Relaxed structures from a DFT study of Ru(dmpd)2 adsorbed on Ru(10-15) precovered with 5.9 NH per nm²

They can include metastable forms and reference structures, such as a clean host or a free molecule. Learned potentials proposed many of the starting structures, and made any amorphous part.

A slab (C14H32N10Ru101), relaxed in rev-vdW-DF2 with the first 50 atoms held:
157
Lattice="14.2115 0 0 -6.4626 11.9131 0 0 0 25" pbc="T T F"
Ru 7.378 0.919 6
Ru 6.086 3.301 6
Ru 4.793 5.684 6
Ru 3.501 8.067 6
Ru 2.208 10.449 6
Ru 0.273 0.148 6.134
Ru -1.02 2.53 6.134
Ru -2.312 4.913 6.134
Ru -3.605 7.296 6.134
Ru -4.897 9.678 6.134
Ru 4.793 1.058 6.803
Ru 3.501 3.441 6.803
Ru 2.208 5.824 6.803
Ru 0.916 8.206 6.803
Ru -0.377 10.589 6.803
Ru 11.899 0.287 6.937
Ru 10.607 2.67 6.937
Ru 9.314 5.053 6.937
Ru 8.022 7.435 6.937
Ru 6.729 9.818 6.937
Ru 2.208 1.198 7.607
Ru 0.916 3.581 7.607
Ru -0.377 5.963 7.607
Ru -1.669 8.346 7.607
Ru -2.962 10.729 7.607
Ru 9.314 0.427 7.741
Ru 8.022 2.81 7.741
Ru 6.729 5.192 7.741
Ru 5.437 7.575 7.741
Ru 4.144 9.957 7.741
Ru -0.377 1.338 8.411
Ru -1.669 3.72 8.411
Ru -2.962 6.103 8.411
Ru -4.254 8.485 8.411
Ru -5.547 10.868 8.411
Ru 6.729 0.567 8.544
Ru 5.437 2.949 8.544
Ru 4.144 5.332 8.544
Ru 2.852 7.714 8.544
Ru 1.559 10.097 8.544
Ru 11.25 1.477 9.214
Ru 9.957 3.86 9.214
Ru 8.665 6.242 9.214
Ru 7.372 8.625 9.214
Ru 6.08 11.008 9.214
Ru 4.144 0.706 9.348
Ru 2.852 3.089 9.348
Ru 1.559 5.471 9.348
Ru 0.267 7.854 9.348
Ru -1.026 10.237 9.348
Ru 8.66 1.616 9.977
Ru 7.408 4.01 10.04
Ru 6.064 6.386 9.991
Ru 4.788 8.776 10.012
Ru 3.483 11.157 10.012
Ru 1.569 0.836 10.114
Ru 0.268 3.234 10.107
Ru -1.027 5.611 10.104
Ru -2.311 7.998 10.115
Ru -3.603 10.376 10.114
Ru 6.085 1.775 10.817
Ru 4.758 4.145 10.808
Ru 3.492 6.533 10.801
Ru 2.219 8.899 10.781
Ru 0.908 11.3 10.803
Ru 13.18 0.994 10.907
Ru 11.907 3.385 10.929
Ru 9.283 8.12 10.947
Ru 8.015 10.491 10.933
Ru 10.587 5.727 11.009
Ru 3.449 1.889 11.584
Ru 2.179 4.238 11.574
Ru 0.892 6.599 11.612
Ru -1.727 11.404 11.621
Ru 7.992 5.897 11.725
Ru 6.681 8.27 11.725
Ru -0.453 9.017 11.688
Ru 10.643 1.113 11.823
Ru 9.316 3.549 11.773
Ru 5.408 10.659 11.784
Ru -0.308 4.476 12.334
Ru -1.682 6.775 12.31
Ru -3.016 9.135 12.348
Ru -4.166 11.605 12.335
Ru 0.971 2.048 12.36
Ru 6.672 3.726 12.489
Ru 5.419 6.03 12.483
Ru 2.814 10.712 12.47
Ru 7.912 1.232 12.588
Ru 4.125 8.416 12.567
N 9.557 2.128 13.177
Ru 12.678 2.173 13.239
Ru 1.532 8.468 13.235
Ru 8.633 9.279 13.248
Ru 7.403 11.767 13.224
N 11.772 0.185 13.312
Ru 5.502 1.402 13.349
Ru 11.324 4.588 13.259
Ru 9.952 6.873 13.295
Ru 0.229 10.994 13.301
Ru 4.123 3.773 13.358
Ru 2.85 6.25 13.357
N -0.28 9.132 13.754
N -1.163 3.968 14.027
H 7.891 4.298 13.962
N -5.115 11.07 13.983
H 9.885 2.241 14.14
N -3.842 8.652 14.096
N 0.149 1.58 14.152
Ru 7.182 7.083 14.187
H 4.84 11.899 14.203
N 7.091 0.694 14.39
H -0.965 8.756 14.42
N 4.683 2.475 14.706
N 3.277 4.926 14.66
C 7.298 4.959 14.669
C 4.216 8.445 14.776
H 6.817 9.963 14.757
C 2.911 7.704 14.936
H -4.777 11.295 14.929
H -0.766 4.064 14.971
H 3.298 10.413 15.02
H 0.533 1.764 15.087
H 6.432 4.47 15.127
H 2.077 8.496 15.073
H -3.619 8.867 15.079
C 10.635 4.172 15.24
H 7.44 0.905 15.332
H 9.633 3.727 15.26
C 10.672 5.602 15.345
C 9.411 6.338 15.332
C 5.358 7.613 15.282
C 7.339 9.146 15.28
H 5.063 10.404 15.348
C 4.138 9.823 15.441
C 8.099 5.699 15.605
H 5.012 2.638 15.668
H 3.416 5.006 15.678
H -1.396 5.878 15.733
H 11.38 3.604 15.807
H 4.992 6.7 15.784
H 2.79 7.13 15.879
H -2.362 7.352 15.882
C 6.516 8.166 15.942
H 8.158 9.505 15.919
H 9.496 7.241 15.963
C -2.373 6.266 16.052
H 3.937 9.704 16.526
C 7.876 5.351 17.062
H -2.468 6.101 17.141
H 8.397 4.393 17.247
H 6.815 5.191 17.305
C 6.677 8.039 17.435
H 8.306 6.081 17.759
H 7.727 8.083 17.762
H 6.194 7.147 17.85
H 6.169 8.915 17.877

A slab (C14H32N10Ru101), relaxed in rev-vdW-DF2 with the first 50 atoms held:
157
Lattice="14.2115 0 0 -6.4626 11.9131 0 0 0 25" pbc="T T F"
Ru 7.378 0.919 6
Ru 6.086 3.301 6
Ru 4.793 5.684 6
Ru 3.501 8.067 6
Ru 2.208 10.449 6
Ru 0.273 0.148 6.134
Ru -1.02 2.53 6.134
Ru -2.312 4.913 6.134
Ru -3.605 7.296 6.134
Ru -4.897 9.678 6.134
Ru 4.793 1.058 6.803
Ru 3.501 3.441 6.803
Ru 2.208 5.824 6.803
Ru 0.916 8.206 6.803
Ru -0.377 10.589 6.803
Ru 11.899 0.287 6.937
Ru 10.607 2.67 6.937
Ru 9.314 5.053 6.937
Ru 8.022 7.435 6.937
Ru 6.729 9.818 6.937
Ru 2.208 1.198 7.607
Ru 0.916 3.581 7.607
Ru -0.377 5.963 7.607
Ru -1.669 8.346 7.607
Ru -2.962 10.729 7.607
Ru 9.314 0.427 7.741
Ru 8.022 2.81 7.741
Ru 6.729 5.192 7.741
Ru 5.437 7.575 7.741
Ru 4.144 9.957 7.741
Ru -0.377 1.338 8.411
Ru -1.669 3.72 8.411
Ru -2.962 6.103 8.411
Ru -4.254 8.485 8.411
Ru -5.547 10.868 8.411
Ru 6.729 0.567 8.544
Ru 5.437 2.949 8.544
Ru 4.144 5.332 8.544
Ru 2.852 7.714 8.544
Ru 1.559 10.097 8.544
Ru 11.25 1.477 9.214
Ru 9.957 3.86 9.214
Ru 8.665 6.242 9.214
Ru 7.372 8.625 9.214
Ru 6.08 11.008 9.214
Ru 4.144 0.706 9.348
Ru 2.852 3.089 9.348
Ru 1.559 5.471 9.348
Ru 0.267 7.854 9.348
Ru -1.026 10.237 9.348
Ru 8.677 1.607 9.978
Ru 7.399 4.016 10.024
Ru 6.087 6.379 9.997
Ru 4.809 8.774 10.04
Ru 3.482 11.155 10.016
Ru 1.553 0.854 10.123
Ru 0.269 3.224 10.142
Ru -1.025 5.623 10.106
Ru -2.324 7.993 10.125
Ru -3.594 10.371 10.113
Ru 6.09 1.759 10.791
Ru 4.79 4.137 10.791
Ru 3.493 6.499 10.78
Ru 2.173 8.902 10.78
Ru 0.907 11.27 10.779
Ru 13.188 0.978 10.921
Ru 11.886 3.364 10.941
Ru 10.56 5.721 10.922
Ru 9.342 8.139 10.945
Ru 8.006 10.504 10.912
Ru 3.485 1.84 11.572
Ru 2.159 4.279 11.647
Ru 0.855 6.637 11.608
Ru -1.698 11.423 11.565
Ru -0.392 8.994 11.658
Ru 9.288 3.537 11.778
Ru 8.04 5.856 11.773
Ru 6.705 8.292 11.826
Ru 5.465 10.617 11.831
Ru 10.624 1.151 11.86
Ru -1.726 6.817 12.348
Ru -4.259 11.564 12.292
Ru -0.44 4.481 12.357
Ru 4.042 8.383 12.443
Ru -2.924 9.207 12.435
Ru 1.056 2.074 12.473
Ru 6.673 3.616 12.527
Ru 7.925 1.194 12.629
Ru 5.343 5.979 12.636
Ru 2.727 10.694 12.555
Ru 8.698 9.409 13.101
N 9.541 2.185 13.231
Ru 12.672 2.234 13.209
Ru 11.279 4.636 13.171
N 7.029 6.836 13.188
Ru 10.053 7 13.196
Ru 0.232 10.934 13.249
N 4.361 11.57 13.197
Ru 7.451 11.734 13.155
Ru 5.501 1.458 13.328
Ru 2.888 6.21 13.262
Ru 1.563 8.609 13.338
Ru 4.179 3.792 13.391
N 6.685 9.814 13.414
N 2.17 3.433 13.553
H -3.808 10.091 13.927
N 0.077 1.475 14.149
N -1.31 3.981 14.135
H 9.836 2.324 14.206
H 7.3 7.025 14.158
H 4.686 11.738 14.159
N 5.803 3.158 14.332
H 1.635 3.92 14.291
H 6.169 9.542 14.263
N 7.015 0.626 14.389
N 4.383 5.556 14.39
C -2.657 10.185 14.417
H -2.422 11.257 14.411
Ru -1.108 8.56 14.497
H 0.58 6.372 14.564
H 0.489 1.683 15.069
H -0.942 4.112 15.086
C 10.104 6.005 15.12
C 2.701 7.807 15.146
C -0.214 6.7 15.24
H 3.787 7.943 15.219
H 7.291 0.908 15.338
H 6.094 3.342 15.299
H 9.176 5.459 15.334
C 10.082 7.457 15.265
H 4.665 5.749 15.36
C 1.956 9.026 15.412
H 3.758 10.221 15.426
H 11.006 5.478 15.472
H -0.924 5.912 15.499
H 8.663 9.115 15.584
H 2.265 11.177 15.605
H 2.35 6.897 15.654
C -2.874 8.133 15.745
C -2.59 9.545 15.694
H 7.946 7.481 15.799
C 8.861 8.081 15.935
C 2.753 10.229 15.871
C 0.603 8.933 15.963
C -0.083 7.709 16.241
H 0.356 9.76 16.644
H -2.605 7.693 16.712
H -1.603 11.201 16.682
C -2.342 10.413 16.901
H 9.03 8.153 17.028
H 2.869 10.192 16.972
H -3.287 10.915 17.176
C -0.544 7.428 17.649
H -1.307 6.639 17.705
H -2.013 9.844 17.778
H 0.34 7.054 18.196
H -0.896 8.315 18.191

A slab (C14H32N10Ru101), relaxed in rev-vdW-DF2 with the first 50 atoms held:
157
Lattice="14.2115 0 0 -6.4626 11.9131 0 0 0 25" pbc="T T F"
Ru 7.378 0.919 6
Ru 6.086 3.301 6
Ru 4.793 5.684 6
Ru 3.501 8.067 6
Ru 2.208 10.449 6
Ru 0.273 0.148 6.134
Ru -1.02 2.53 6.134
Ru -2.312 4.913 6.134
Ru -3.605 7.296 6.134
Ru -4.897 9.678 6.134
Ru 4.793 1.058 6.803
Ru 3.501 3.441 6.803
Ru 2.208 5.824 6.803
Ru 0.916 8.206 6.803
Ru -0.377 10.589 6.803
Ru 11.899 0.287 6.937
Ru 10.607 2.67 6.937
Ru 9.314 5.053 6.937
Ru 8.022 7.435 6.937
Ru 6.729 9.818 6.937
Ru 2.208 1.198 7.607
Ru 0.916 3.581 7.607
Ru -0.377 5.963 7.607
Ru -1.669 8.346 7.607
Ru -2.962 10.729 7.607
Ru 9.314 0.427 7.741
Ru 8.022 2.81 7.741
Ru 6.729 5.192 7.741
Ru 5.437 7.575 7.741
Ru 4.144 9.957 7.741
Ru -0.377 1.338 8.411
Ru -1.669 3.72 8.411
Ru -2.962 6.103 8.411
Ru -4.254 8.485 8.411
Ru -5.547 10.868 8.411
Ru 6.729 0.567 8.544
Ru 5.437 2.949 8.544
Ru 4.144 5.332 8.544
Ru 2.852 7.714 8.544
Ru 1.559 10.097 8.544
Ru 11.25 1.477 9.214
Ru 9.957 3.86 9.214
Ru 8.665 6.242 9.214
Ru 7.372 8.625 9.214
Ru 6.08 11.008 9.214
Ru 4.144 0.706 9.348
Ru 2.852 3.089 9.348
Ru 1.559 5.471 9.348
Ru 0.267 7.854 9.348
Ru -1.026 10.237 9.348
Ru 8.658 1.618 9.988
Ru 7.41 4.007 10.046
Ru 6.064 6.387 9.994
Ru 4.783 8.775 10.025
Ru 3.487 11.157 10.009
Ru 1.568 0.831 10.113
Ru 0.266 3.236 10.109
Ru -1.03 5.606 10.105
Ru -2.329 7.986 10.117
Ru -3.607 10.366 10.12
Ru 6.092 1.769 10.815
Ru 4.759 4.146 10.811
Ru 3.489 6.533 10.8
Ru 2.196 8.892 10.804
Ru 0.915 11.304 10.801
Ru 13.18 0.992 10.909
Ru 11.91 3.385 10.934
Ru 8.02 10.486 10.941
Ru 10.602 5.725 11.01
Ru 9.292 8.125 10.952
Ru 3.445 1.895 11.578
Ru 2.179 4.238 11.571
Ru 0.896 6.645 11.634
Ru -0.444 9.003 11.585
Ru -1.71 11.397 11.614
Ru 7.992 5.893 11.725
Ru 6.679 8.273 11.734
Ru 10.641 1.105 11.821
Ru 9.317 3.547 11.777
Ru 5.413 10.657 11.783
Ru -0.29 4.484 12.335
Ru -1.641 6.811 12.307
Ru -4.157 11.61 12.338
Ru 0.974 2.046 12.358
Ru -2.919 9.159 12.361
Ru 6.668 3.714 12.493
Ru 5.415 6.032 12.489
Ru 2.818 10.721 12.465
Ru 7.885 1.194 12.625
Ru 4.079 8.406 12.57
N 9.542 2.114 13.169
Ru 12.679 2.166 13.234
Ru 8.651 9.277 13.246
Ru 7.41 11.761 13.228
N 11.777 0.183 13.317
Ru 11.334 4.6 13.275
Ru 9.965 6.865 13.268
Ru 1.504 8.505 13.335
Ru 0.193 10.994 13.292
Ru 5.465 1.409 13.351
Ru 4.119 3.776 13.358
Ru 2.846 6.23 13.355
N -1.152 3.96 14.013
H 7.926 4.279 13.964
N -5.103 11.067 13.983
N 0.152 1.576 14.15
H 9.881 2.245 14.127
N -3.809 8.637 14.055
Ru 7.232 7.058 14.168
H 4.845 11.895 14.208
N 7.02 0.707 14.414
N 0.432 9.574 14.569
N 4.652 2.481 14.713
N 3.24 4.897 14.659
C 7.355 4.942 14.683
C 4.264 8.387 14.769
H 6.877 9.935 14.778
H -4.762 11.289 14.928
H -0.74 4.054 14.95
C 2.977 7.626 14.964
H -3.514 8.835 15.022
H 3.335 10.35 15.028
H 0.54 1.764 15.083
H 2.156 8.385 15.149
H 6.491 4.462 15.156
H 9.667 3.697 15.29
C 10.672 4.133 15.272
C 9.489 6.319 15.308
C 5.419 7.564 15.263
C 7.396 9.106 15.288
H 5.103 10.356 15.315
H 7.324 0.88 15.38
C 10.738 5.556 15.361
C 4.186 9.766 15.433
C 8.172 5.69 15.598
H 0.685 9.713 15.558
H 4.946 2.636 15.687
H 3.394 4.975 15.675
H -2.141 7.255 15.684
H 11.423 3.546 15.809
H 5.06 6.647 15.763
H -1.357 5.692 15.911
H 2.903 7.027 15.896
H 9.581 7.226 15.932
C 6.565 8.126 15.939
H 8.218 9.45 15.931
C -2.303 6.231 16.049
H 4.012 9.65 16.524
C 7.968 5.357 17.062
H -2.505 6.282 17.136
H 8.504 4.408 17.252
H 6.913 5.186 17.319
C 6.702 8.002 17.434
H 8.398 6.101 17.745
H 6.223 7.106 17.844
H 7.745 8.062 17.78
H 6.175 8.873 17.864

A slab (C14H32N10Ru101), relaxed in rev-vdW-DF2 with the first 50 atoms held:
157
Lattice="14.2115 0 0 -6.4626 11.9131 0 0 0 25" pbc="T T F"
Ru 7.378 0.919 6
Ru 6.086 3.301 6
Ru 4.793 5.684 6
Ru 3.501 8.067 6
Ru 2.208 10.449 6
Ru 0.273 0.148 6.134
Ru -1.02 2.53 6.134
Ru -2.312 4.913 6.134
Ru -3.605 7.296 6.134
Ru -4.897 9.678 6.134
Ru 4.793 1.058 6.803
Ru 3.501 3.441 6.803
Ru 2.208 5.824 6.803
Ru 0.916 8.206 6.803
Ru -0.377 10.589 6.803
Ru 11.899 0.287 6.937
Ru 10.607 2.67 6.937
Ru 9.314 5.053 6.937
Ru 8.022 7.435 6.937
Ru 6.729 9.818 6.937
Ru 2.208 1.198 7.607
Ru 0.916 3.581 7.607
Ru -0.377 5.963 7.607
Ru -1.669 8.346 7.607
Ru -2.962 10.729 7.607
Ru 9.314 0.427 7.741
Ru 8.022 2.81 7.741
Ru 6.729 5.192 7.741
Ru 5.437 7.575 7.741
Ru 4.144 9.957 7.741
Ru -0.377 1.338 8.411
Ru -1.669 3.72 8.411
Ru -2.962 6.103 8.411
Ru -4.254 8.485 8.411
Ru -5.547 10.868 8.411
Ru 6.729 0.567 8.544
Ru 5.437 2.949 8.544
Ru 4.144 5.332 8.544
Ru 2.852 7.714 8.544
Ru 1.559 10.097 8.544
Ru 11.25 1.477 9.214
Ru 9.957 3.86 9.214
Ru 8.665 6.242 9.214
Ru 7.372 8.625 9.214
Ru 6.08 11.008 9.214
Ru 4.144 0.706 9.348
Ru 2.852 3.089 9.348
Ru 1.559 5.471 9.348
Ru 0.267 7.854 9.348
Ru -1.026 10.237 9.348
Ru 8.669 1.628 9.979
Ru 7.379 3.98 9.986
Ru 6.076 6.368 10.018
Ru 4.795 8.757 10.019
Ru 3.509 11.162 10.034
Ru 1.557 0.836 10.107
Ru 0.28 3.227 10.105
Ru -1.026 5.617 10.13
Ru -2.318 7.985 10.111
Ru -3.608 10.391 10.11
Ru 6.109 1.75 10.817
Ru 4.782 4.114 10.797
Ru 3.495 6.51 10.805
Ru 2.205 8.884 10.818
Ru 0.924 11.275 10.793
Ru 13.168 0.991 10.923
Ru 11.893 3.371 10.927
Ru 10.574 5.747 10.926
Ru 7.994 10.511 10.943
Ru 9.284 8.143 10.959
Ru 3.462 1.86 11.565
Ru 2.168 4.279 11.646
Ru 0.88 6.638 11.561
Ru -0.402 9.029 11.639
Ru 5.404 10.68 11.709
Ru -1.74 11.4 11.671
Ru 10.645 1.094 11.757
Ru 8.032 5.886 11.823
Ru 6.711 8.284 11.795
Ru 9.366 3.514 11.873
Ru 0.977 2.072 12.33
Ru -3.038 9.197 12.291
Ru -4.329 11.547 12.312
Ru -0.373 4.42 12.35
Ru -1.599 6.852 12.499
Ru 2.905 10.687 12.533
Ru 6.638 3.614 12.625
Ru 5.311 5.937 12.563
Ru 4.094 8.338 12.616
Ru 8.026 1.163 12.656
Ru 10.059 7.001 13.128
N 9.702 2.041 13.228
Ru 12.676 2.196 13.184
Ru 11.384 4.642 13.222
N 6.94 6.869 13.187
Ru 8.692 9.341 13.173
Ru 7.339 11.784 13.156
Ru 4.13 3.726 13.308
N 8.292 4.493 13.251
Ru 2.845 6.184 13.315
Ru 1.487 8.53 13.28
Ru 0.297 10.981 13.254
Ru 5.558 1.385 13.43
N 2.128 3.35 13.526
N -0.538 8.244 13.517
N -1.657 11.405 13.708
Ru 6.056 9.727 13.991
N -1.198 3.913 14.133
H 7.284 7.01 14.145
H 9.975 2.208 14.205
H 8.581 4.684 14.222
N -2.601 6.38 14.201
H 1.607 3.847 14.269
H -1.036 8.702 14.296
H 2.897 10.419 14.344
N 7.199 0.673 14.429
N 5.703 3.145 14.376
H -2.272 11.006 14.425
C 4.023 10.57 14.629
C 4.43 8.063 14.769
H 5.437 7.606 14.925
H 2.192 0.385 15.121
C 13.117 0.961 15.127
H -0.854 4.135 15.08
H -2.188 6.561 15.127
C 2.072 7.307 15.071
C -4.58 9.502 15.119
H 4.101 11.546 15.123
C 3.47 6.991 15.222
H 1.826 8.434 15.181
H -4.073 10.461 15.205
C 0.005 -0.001 15.258
H 6.084 3.311 15.315
H 12.124 0.598 15.408
H 7.501 0.862 15.391
H -3.943 8.654 15.399
C 4.469 9.433 15.401
C 8.26 9.4 15.537
H -0.857 1.937 15.569
H 1.326 6.719 15.622
C 7.337 10.525 15.629
C 1.318 0.598 15.756
H 1.244 1.695 15.781
H 8.499 7.281 15.937
H 4.917 5.58 15.991
C 3.938 6.003 16.266
H 6.858 7.883 16.311
C 7.925 8.143 16.319
H 3.233 5.166 16.383
H 6.675 10.481 16.505
H 1.542 0.243 16.779
C 4.511 9.53 16.906
H 4.043 6.498 17.251
H 3.52 9.241 17.304
H 4.708 10.557 17.25
H 8.221 8.285 17.374
H 5.251 8.855 17.364

A slab (C14H32N10Ru101), relaxed in rev-vdW-DF2 with the first 50 atoms held:
157
Lattice="14.2115 0 0 -6.4626 11.9131 0 0 0 25" pbc="T T F"
Ru 7.378 0.919 6
Ru 6.086 3.301 6
Ru 4.793 5.684 6
Ru 3.501 8.067 6
Ru 2.208 10.449 6
Ru 0.273 0.148 6.134
Ru -1.02 2.53 6.134
Ru -2.312 4.913 6.134
Ru -3.605 7.296 6.134
Ru -4.897 9.678 6.134
Ru 4.793 1.058 6.803
Ru 3.501 3.441 6.803
Ru 2.208 5.824 6.803
Ru 0.916 8.206 6.803
Ru -0.377 10.589 6.803
Ru 11.899 0.287 6.937
Ru 10.607 2.67 6.937
Ru 9.314 5.053 6.937
Ru 8.022 7.435 6.937
Ru 6.729 9.818 6.937
Ru 2.208 1.198 7.607
Ru 0.916 3.581 7.607
Ru -0.377 5.963 7.607
Ru -1.669 8.346 7.607
Ru -2.962 10.729 7.607
Ru 9.314 0.427 7.741
Ru 8.022 2.81 7.741
Ru 6.729 5.192 7.741
Ru 5.437 7.575 7.741
Ru 4.144 9.957 7.741
Ru -0.377 1.338 8.411
Ru -1.669 3.72 8.411
Ru -2.962 6.103 8.411
Ru -4.254 8.485 8.411
Ru -5.547 10.868 8.411
Ru 6.729 0.567 8.544
Ru 5.437 2.949 8.544
Ru 4.144 5.332 8.544
Ru 2.852 7.714 8.544
Ru 1.559 10.097 8.544
Ru 11.25 1.477 9.214
Ru 9.957 3.86 9.214
Ru 8.665 6.242 9.214
Ru 7.372 8.625 9.214
Ru 6.08 11.008 9.214
Ru 4.144 0.706 9.348
Ru 2.852 3.089 9.348
Ru 1.559 5.471 9.348
Ru 0.267 7.854 9.348
Ru -1.026 10.237 9.348
Ru 8.699 1.627 10.045
Ru 7.363 4.002 10.01
Ru 6.084 6.378 10.006
Ru 4.81 8.785 10.008
Ru 3.501 11.143 9.992
Ru 1.557 0.866 10.123
Ru 0.273 3.234 10.125
Ru -1.02 5.619 10.121
Ru -2.313 7.987 10.118
Ru -3.602 10.373 10.118
Ru 6.059 1.75 10.802
Ru 4.775 4.134 10.758
Ru 3.475 6.5 10.778
Ru 2.193 8.915 10.79
Ru 0.908 11.276 10.8
Ru 13.189 0.992 10.944
Ru 11.859 3.344 10.927
Ru 10.615 5.746 10.948
Ru 9.312 8.123 10.927
Ru 7.998 10.513 10.92
Ru 3.457 1.87 11.592
Ru 2.18 4.257 11.603
Ru -0.421 9.056 11.573
Ru -1.739 11.437 11.586
Ru 0.906 6.634 11.666
Ru 10.58 1.163 11.781
Ru 9.344 3.461 11.76
Ru 8.037 5.888 11.862
Ru 6.738 8.306 11.892
Ru 5.461 10.653 11.876
Ru -0.422 4.432 12.325
Ru -2.909 9.217 12.327
Ru 0.952 2.093 12.353
Ru -1.611 6.79 12.416
Ru -4.207 11.608 12.362
Ru 7.957 1.264 12.463
Ru 5.364 5.974 12.483
Ru 4.049 8.317 12.481
Ru 6.58 3.546 12.563
Ru 2.726 10.773 12.632
Ru 10.056 7.024 13.117
Ru 12.579 2.279 13.175
N 8.292 4.352 13.196
Ru 11.34 4.599 13.193
N 4.361 11.712 13.221
Ru 5.409 1.432 13.337
Ru 4.149 3.767 13.284
N 6.941 6.848 13.267
Ru 8.753 9.435 13.277
Ru 0.272 10.895 13.301
Ru 7.486 11.713 13.261
Ru 2.884 6.229 13.424
Ru 1.664 8.554 13.382
N 6.621 9.769 13.373
N 0.002 1.598 14.055
N -3.79 8.723 14.086
H 8.575 4.495 14.171
H 7.284 7.021 14.223
H -2.068 7.428 14.19
H 6.15 9.507 14.247
N -5.013 11.181 14.175
H 4.664 11.868 14.191
Ru 0.395 5.954 14.339
N 3.345 7.941 14.325
H 1.548 3.521 14.41
N 1.804 10.29 14.401
N 5.919 0.124 14.649
C -1.037 7.559 14.653
H -0.761 8.617 14.67
H 0.407 1.734 14.988
C 11.442 3.501 15.041
H -3.396 9.022 14.989
H -4.639 11.377 15.113
H 12.305 2.849 15.304
C 4.117 2.85 15.293
H 10.482 3.036 15.298
C 1.168 4.09 15.261
C -2.614 4.928 15.306
H 3.621 8.118 15.3
H 3.101 2.466 15.415
C 4.399 4.253 15.374
C 3.371 5.322 15.362
H 2.116 10.482 15.361
H 6.048 5.656 15.528
H 6.334 0.334 15.569
H 6.533 3.943 15.627
H 4.887 2.184 15.696
H 9.475 5.151 15.811
C -1.283 5.435 15.795
H 0.422 3.586 15.876
C 5.753 4.667 15.909
C 1.995 5.059 15.853
H 3.795 6.195 15.883
H 10.401 6.676 15.877
C -0.893 6.807 15.863
C 10.453 5.591 16.067
H -0.946 4.846 16.663
H 0.411 8.169 16.938
H 5.713 4.725 17.014
C -0.475 7.537 17.113
H 10.592 5.455 17.159
C 1.848 5.391 17.32
H -1.3 8.21 17.408
H 2.07 6.447 17.534
H 0.857 5.144 17.718
H 2.59 4.787 17.875
H -0.283 6.867 17.957

A slab (H10N10Ru100), relaxed in rev-vdW-DF2 with the first 50 atoms held:
120
Lattice="14.2115 0 0 -6.4626 11.9131 0 0 0 25" pbc="T T F"
Ru 7.378 0.919 6
Ru 6.086 3.301 6
Ru 4.793 5.684 6
Ru 3.501 8.067 6
Ru 2.208 10.449 6
Ru 0.273 0.148 6.134
Ru -1.02 2.53 6.134
Ru -2.312 4.913 6.134
Ru -3.605 7.296 6.134
Ru -4.897 9.678 6.134
Ru 4.793 1.058 6.803
Ru 3.501 3.441 6.803
Ru 2.208 5.824 6.803
Ru 0.916 8.206 6.803
Ru -0.377 10.589 6.803
Ru 11.899 0.287 6.937
Ru 10.607 2.67 6.937
Ru 9.314 5.053 6.937
Ru 8.022 7.435 6.937
Ru 6.729 9.818 6.937
Ru 2.208 1.198 7.607
Ru 0.916 3.581 7.607
Ru -0.377 5.963 7.607
Ru -1.669 8.346 7.607
Ru -2.962 10.729 7.607
Ru 9.314 0.427 7.741
Ru 8.022 2.81 7.741
Ru 6.729 5.192 7.741
Ru 5.437 7.575 7.741
Ru 4.144 9.957 7.741
Ru -0.377 1.338 8.411
Ru -1.669 3.72 8.411
Ru -2.962 6.103 8.411
Ru -4.254 8.485 8.411
Ru -5.547 10.868 8.411
Ru 6.729 0.567 8.544
Ru 5.437 2.949 8.544
Ru 4.144 5.332 8.544
Ru 2.852 7.714 8.544
Ru 1.559 10.097 8.544
Ru 11.25 1.477 9.214
Ru 9.957 3.86 9.214
Ru 8.665 6.242 9.214
Ru 7.372 8.625 9.214
Ru 6.08 11.008 9.214
Ru 4.144 0.706 9.348
Ru 2.852 3.089 9.348
Ru 1.559 5.471 9.348
Ru 0.267 7.854 9.348
Ru -1.026 10.237 9.348
Ru 8.699 1.621 10.043
Ru 7.363 4.008 10.002
Ru 6.081 6.377 9.999
Ru 4.803 8.78 10.025
Ru 3.499 11.145 9.991
Ru 1.56 0.867 10.125
Ru 0.267 3.223 10.119
Ru -1.021 5.615 10.099
Ru -2.321 7.992 10.11
Ru -3.598 10.365 10.126
Ru 6.061 1.754 10.806
Ru 4.778 4.131 10.783
Ru 3.493 6.518 10.771
Ru 2.208 8.916 10.795
Ru 0.906 11.274 10.807
Ru 13.187 0.991 10.936
Ru 11.851 3.357 10.944
Ru 10.595 5.747 10.937
Ru 9.316 8.12 10.94
Ru 8.006 10.511 10.933
Ru 3.47 1.868 11.63
Ru 2.153 4.238 11.601
Ru 0.866 6.633 11.608
Ru -0.424 9.03 11.601
Ru -1.735 11.43 11.582
Ru 10.587 1.163 11.787
Ru 9.331 3.464 11.76
Ru 8.033 5.877 11.863
Ru 6.737 8.319 11.881
Ru 5.459 10.651 11.883
Ru -0.421 4.458 12.313
Ru -1.643 6.751 12.308
Ru 0.956 2.106 12.37
Ru -2.874 9.204 12.362
Ru -4.203 11.6 12.362
Ru 7.958 1.265 12.463
Ru 6.586 3.554 12.583
Ru 5.296 5.939 12.563
Ru 4.028 8.303 12.551
Ru 2.724 10.775 12.651
Ru 11.351 4.602 13.101
Ru 12.578 2.298 13.156
Ru 4.147 3.789 13.22
N 8.303 4.358 13.218
Ru 2.829 6.161 13.228
N 6.91 6.841 13.23
Ru 10.099 6.97 13.151
N 4.367 11.714 13.227
Ru 5.425 1.454 13.327
Ru 8.77 9.437 13.297
Ru 0.265 10.886 13.321
Ru 7.513 11.721 13.288
Ru 1.615 8.591 13.35
N 6.635 9.772 13.37
N -0.013 1.648 14.076
N -3.756 8.669 14.089
H 8.59 4.492 14.196
H 7.19 6.972 14.211
H 6.165 9.509 14.246
N -4.979 11.186 14.186
H 4.662 11.88 14.197
N 3.188 7.762 14.355
N 1.822 10.287 14.409
N 5.926 0.188 14.651
H 0.418 1.86 14.984
H -3.342 8.932 14.991
H -4.581 11.4 15.109
H 3.485 7.945 15.319
H 2.143 10.442 15.372
H 6.332 0.401 15.572
